Task: estimate the AK13 result for ScSbO4 [Cmmm].
Answer: hole mass (harmonic mean over directions) 2.115 m_e

Task: estimate the BEEF-vdW result for K2TeI4 [I4/mmm].
Answer: hole mass (harmonic mean over directions) 3.886 m_e, shear modulus (Hill average) 4.12 GPa, Young's modulus (Hill average) 10.70 GPa, elastic constant C11 22.78 GPa and elastic constant C12 5.01 GPa